## Al1 C2 V4 Zn1 (P6̄m2, no. 187)
r2SCAN meta-GGA results
ΔE_f: -0.5 eV per atom

## C₃H₅N₃O₅Sr (Ima2, no. 46)
r2SCAN+rVV10 results
ΔE_f: -1.1 eV per atom